Computed values

AuV4SiC2(11-20) (P-6m2), 4.4 Å thick film
functional: r²SCAN+SOC
WF: 4.15 eV

Hf2TaMoSi2 (Pmn21), (100) surface, 3.5 Å film
functional: DFT (r2SCAN)
WF: 3.82 eV